Computed values

HSE06 predicts that LiBaOH (space group P4/nmm, #129) has a calculated band gap of 3.32 eV. HISS gives Zr2PdNi3Al2 (space group P3m1) a calculated band gap of 0.00 eV. When CaCl2 (Pnnm) is measured, the band gap is 10.5 eV (single crystal, XPS and quantum yield). B3PW91 predicts that tetragonal CaCl2 has a calculated band gap of 7.26 eV. HISS predicts that HfCuIn (space group P63/mmc, #194) has a calculated band gap of 0.00 eV.